HSE06 on r2SCAN geometries run on a-InGaZnO (In:Ga:Zn = 1:3:6), O atom (bonded to 1 Ga and 2 Zn; 1.81 Å from the defect) at an O vacancy holding two H (charge +2; as one H on metal and a hydroxyl; the missing O was bonded to 1 In, 1 Ga and 2 Zn; nearest metals Ga at 1.9 Å, Zn at 2.0 Å, Zn at 2.2 Å, In at 3.1 Å and Ga at 3.5 Å) (remark: such values missed their lab check; a learned potential made the glass) finished: quadrupole coupling C_Q of ¹⁷O = -4.56 MHz
LAK on r2SCAN geometries run on a-InGaZnO (In:Ga:Zn = 1:3:2), O atom (bonded to 2 Ga and 1 Zn at 1.82 to 2.00 Å) (the lower in coupling of 2 such), pristine structure from quench run 7 (remark: such values missed their lab check; a learned potential made the glass) finished: quadrupole coupling C_Q of ¹⁷O = 5.05 MHz
HSE06 on r2SCAN geometries run on a-InGaZnO (In:Ga:Zn = 3:1:1), O atom (bonded to 2 In and 1 Ga at 1.84 to 2.16 Å), pristine structure from quench run 4 (remark: such values missed their lab check; a learned potential made the glass) finished: quadrupole coupling C_Q of ¹⁷O = 5.00 MHz
DFT (r2SCAN) run on amorphous InGaZnO4 of low density (5.24 g/cm³), O atom (bonded to 1 Ga and 2 Zn at 1.84 to 1.90 Å), defect-free, quenched sample 5 (remark: such values missed their lab check; a learned potential made the glass) finished: quadrupole coupling C_Q of ¹⁷O = 4.73 MHz, field-gradient asymmetry η = 0.41
HSE06 on r2SCAN geometries run on amorphous InZnO_x (In/Zn = 5/1), O atom (neighbours In at 2.10 Å (which has 5 O), In at 2.13 Å (5 O), In at 2.14 Å (5 O), Zn at 2.41 Å (5 O); 2.88 Å from the defect) at an O vacancy holding one H (charge +1; as H on metal; the missing O was bonded to 4 In; nearest metals In at 2.0 Å, In at 2.2 Å, In at 2.8 Å, In at 3.0 Å and In at 3.6 Å) (remark: such values missed their lab check; a learned potential made the glass) finished: quadrupole coupling C_Q of ¹⁷O = 5.69 MHz, field-gradient asymmetry η = 0.54
DFT (r2SCAN) run on In2O3 (amorphous), O atom (bonded to 4 In at 2.18 to 2.33 Å) (the lower in coupling of 2 such), pristine structure from quench run 1 (remark: such values missed their lab check; a learned potential made the glass; the sign means little, as η is near 1) finished: quadrupole coupling C_Q of ¹⁷O = -2.64 MHz, field-gradient asymmetry η = 0.96
DFT (r2SCAN) run on amorphous Ga2O3, O atom (bonded to 4 Ga; 2.82 Å from the defect) at an O vacancy (charge +2; the missing O was bonded to 3 Ga; nearest metals Ga at 1.9 Å, Ga at 2.1 Å, Ga at 2.3 Å, Ga at 3.0 Å and Ga at 3.1 Å) (remark: such values missed their lab check; a learned potential made the glass; includes a lasting rearrangement of the glass) finished: quadrupole coupling C_Q of ¹⁷O = -3.61 MHz, field-gradient asymmetry η = 0.51
LAK on r2SCAN geometries run on a-InGaZnO (In:Ga:Zn = 1:1:4), O atom (bonded to 4 Zn at 1.97 to 2.07 Å), pristine structure from quench run 3 (remark: such values missed their lab check; a learned potential made the glass; the sign means little, as η is near 1) finished: quadrupole coupling C_Q of ¹⁷O = -3.14 MHz
LAK on r2SCAN geometries run on a-InGaZnO (In:Ga:Zn = 5:1:6), O atom (bonded to 2 In and 2 Zn; 3.94 Å from the defect) at interstitial H (charge -1; as H on metal; nearest metals In at 1.9 Å, Zn at 1.9 Å, Zn at 2.4 Å, In at 2.5 Å and Ga at 3.2 Å) (remark: such values missed their lab check; a learned potential made the glass; usually not the lowest form at this charge) finished: quadrupole coupling C_Q of ¹⁷O = -2.84 MHz
DFT (r2SCAN) run on amorphous In-Ga-Zn oxide (In:Ga:Zn = 5:1:3), O atom (bonded to 3 In and 1 Zn at 2.07 to 2.29 Å), defect-free, quenched sample 2 (remark: such values missed their lab check; a learned potential made the glass) finished: quadrupole coupling C_Q of ¹⁷O = 2.55 MHz, field-gradient asymmetry η = 0.53
HSE06 on r2SCAN geometries run on a-InGaZnO (In:Ga:Zn = 3:2:1), O atom (bonded to 3 In and 1 Ga; 2.70 Å from the defect) at interstitial H (charge -1; as a hydroxyl; nearest metals Ga at 2.4 Å, Zn at 2.6 Å, In at 2.7 Å, Ga at 2.8 Å and In at 2.9 Å) (remark: such values missed their lab check; a learned potential made the glass; it may ionize in a larger cell; metals trap two of the electrons, and in HSE06 such forms are almost never as stable as charge +1) finished: quadrupole coupling C_Q of ¹⁷O = -1.48 MHz
HSE06 on r2SCAN geometries run on amorphous In-Ga-Zn oxide (In:Ga:Zn = 2:1:1), O atom (bonded to 1 In, 1 Ga and 1 Zn; 3.74 Å from the defect) at interstitial H (charge +1; as a hydroxyl; nearest metals In at 2.6 Å, In at 2.7 Å, In at 2.7 Å, Zn at 2.8 Å and Ga at 3.2 Å) (remark: such values missed their lab check; a learned potential made the glass) finished: quadrupole coupling C_Q of ¹⁷O = 5.33 MHz
LAK on r2SCAN geometries run on a-InGaZnO (In:Ga:Zn = 3:1:2), O atom (bonded to 1 In and 2 Zn; 3.08 Å from the defect) at an O vacancy holding two H (charge +2; as one H on metal and a hydroxyl; the missing O was bonded to 1 In, 1 Ga and 2 Zn; nearest metals Zn at 1.7 Å, Ga at 2.0 Å, Zn at 2.1 Å, In at 3.0 Å and Ga at 3.4 Å) (remark: such values missed their lab check; a learned potential made the glass; includes a lasting rearrangement of the glass) finished: quadrupole coupling C_Q of ¹⁷O = 4.41 MHz
LAK on r2SCAN geometries run on a-InGaZnO (In:Ga:Zn = 4:2:3), O atom (bonded to 1 In and 2 Ga at 1.85 to 2.14 Å), pristine structure from quench run 6 (remark: such values missed their lab check; a learned potential made the glass) finished: quadrupole coupling C_Q of ¹⁷O = 4.44 MHz
HSE06 on r2SCAN geometries run on amorphous InZnO_x (In/Zn = 1/1), O atom (of a hydroxyl; neighbours Zn at 1.98 Å (which has 5 O), In at 2.24 Å (5 O); H at 0.999 Å; 1.0 Å from the defect) at interstitial H (charge -1; as a hydroxyl; nearest metals Zn at 2.4 Å, Zn at 2.4 Å, Zn at 2.5 Å, In at 2.7 Å and In at 3.0 Å) (remark: such values missed their lab check; a learned potential made the glass; it may ionize in a larger cell; metals trap two of the electrons, and in HSE06 such forms are almost never as stable as charge +1; the sign means little, as η is near 1) finished: quadrupole coupling C_Q of ¹⁷O = 3.51 MHz, field-gradient asymmetry η = 0.85
LAK on r2SCAN geometries run on amorphous In-Ga-Zn oxide (In:Ga:Zn = 2:3:1), O atom (bonded to 2 In and 2 Ga at 1.92 to 2.36 Å), defect-free, quenched sample 1 (remark: such values missed their lab check; a learned potential made the glass) finished: quadrupole coupling C_Q of ¹⁷O = 2.33 MHz
LAK on r2SCAN geometries run on amorphous InZnO_x (In/Zn = 1/2), O atom (bonded to 4 Zn; 3.54 Å from the defect) at an O vacancy holding one H (charge -1; as H on metal; the missing O was bonded to 2 In and 2 Zn; nearest metals Zn at 1.9 Å, Zn at 2.0 Å, In at 2.2 Å, In at 2.4 Å and Zn at 3.3 Å) (remark: such values missed their lab check; a learned potential made the glass; it may ionize in a larger cell; metals trap two of the electrons, and in HSE06 such forms are almost never as stable as charge +1) finished: quadrupole coupling C_Q of ¹⁷O = 1.54 MHz
LAK on r2SCAN geometries run on a-InGaZnO (In:Ga:Zn = 2:1:2), O atom (bonded to 3 In and 1 Zn; 3.52 Å from the defect) at interstitial H (charge -1; as H on metal; nearest metals In at 1.8 Å, Zn at 1.8 Å, In at 3.0 Å, Zn at 3.1 Å and Zn at 3.2 Å) (remark: such values missed their lab check; a learned potential made the glass; usually not the lowest form at this charge) finished: quadrupole coupling C_Q of ¹⁷O = 3.58 MHz
LAK on r2SCAN geometries run on amorphous InGaO_x (In/Ga = 2/1), O atom (bonded to 3 In and 1 Ga; 2.71 Å from the defect) at interstitial H (charge -1; as H on metal; nearest metals In at 1.9 Å, In at 2.0 Å, In at 2.4 Å, Ga at 2.7 Å and Ga at 3.2 Å) (remark: such values missed their lab check; a learned potential made the glass; usually not the lowest form at this charge) finished: quadrupole coupling C_Q of ¹⁷O = -3.18 MHz
LAK on r2SCAN geometries run on amorphous InZnO_x (In/Zn = 1/3), O atom (bonded to 2 In and 2 Zn; 3.05 Å from the defect) (the higher in coupling of 2 such) at an O vacancy holding one H (charge +1; as H on metal; the missing O was bonded to 1 In and 3 Zn; nearest metals Zn at 2.0 Å, Zn at 2.0 Å, In at 2.4 Å, Zn at 2.4 Å and Zn at 3.2 Å) (remark: such values missed their lab check; a learned potential made the glass) finished: quadrupole coupling C_Q of ¹⁷O = 1.52 MHz
HSE06 on r2SCAN geometries run on a-InGaZnO (In:Ga:Zn = 4:1:1), O atom (bonded to 3 In and 1 Zn; 3.46 Å from the defect) at an O vacancy holding one H (charge -1; as H on metal; the missing O was bonded to 2 In, 1 Ga and 1 Zn; nearest metals Zn at 1.8 Å, In at 1.8 Å, Zn at 2.5 Å, In at 2.7 Å and In at 3.5 Å) (remark: such values missed their lab check; a learned potential made the glass; it may ionize in a larger cell; metals trap two of the electrons, and in HSE06 such forms are almost never as stable as charge +1) finished: quadrupole coupling C_Q of ¹⁷O = 2.71 MHz
DFT (r2SCAN) run on a-InGaZnO (In:Ga:Zn = 2:2:1), O atom (bonded to 2 In and 1 Ga; 3.54 Å from the defect) at interstitial H (charge -1; as H on metal; nearest metals Ga at 1.6 Å, In at 2.7 Å, Zn at 2.8 Å, In at 3.1 Å and Ga at 3.5 Å) (remark: such values missed their lab check; a learned potential made the glass; usually not the lowest form at this charge; includes a lasting rearrangement of the glass) finished: quadrupole coupling C_Q of ¹⁷O = 4.81 MHz, field-gradient asymmetry η = 0.15
DFT (r2SCAN) run on amorphous In-Ga-Zn oxide (In:Ga:Zn = 1:1:2), O atom (bonded to 2 In and 2 Zn; 3.36 Å from the defect) at an O vacancy holding one H (charge +1; as H on metal; the missing O was bonded to 1 Ga and 2 Zn; nearest metals Ga at 1.8 Å, Zn at 2.0 Å, Zn at 2.5 Å, Zn at 3.5 Å and Zn at 3.7 Å) (remark: such values missed their lab check; a learned potential made the glass) finished: quadrupole coupling C_Q of ¹⁷O = 2.29 MHz, field-gradient asymmetry η = 0.25
LAK on r2SCAN geometries run on a-InGaZnO (In:Ga:Zn = 1:2:1), O atom (bonded to 1 In, 2 Ga and 1 Zn; 2.35 Å from the defect) at an O vacancy holding two H (charge 0; as two H on metals; the missing O was bonded to 1 Ga and 3 Zn; nearest metals Zn at 1.7 Å, Zn at 1.9 Å, Zn at 1.9 Å, Ga at 2.4 Å and In at 3.5 Å) (remark: such values missed their lab check; a learned potential made the glass; includes a lasting rearrangement of the glass) finished: quadrupole coupling C_Q of ¹⁷O = -3.07 MHz
DFT (r2SCAN) run on amorphous In-Ga oxide (In:Ga = 1:1), O atom (bonded to 1 In and 2 Ga; 3.72 Å from the defect) at an O vacancy holding two H (charge 0; as two H on metals; the missing O was bonded to 2 In and 1 Ga; nearest metals Ga at 1.9 Å, In at 2.1 Å, In at 2.2 Å, Ga at 3.6 Å and In at 3.7 Å) (remark: such values missed their lab check; a learned potential made the glass) finished: quadrupole coupling C_Q of ¹⁷O = 7.04 MHz, field-gradient asymmetry η = 0.38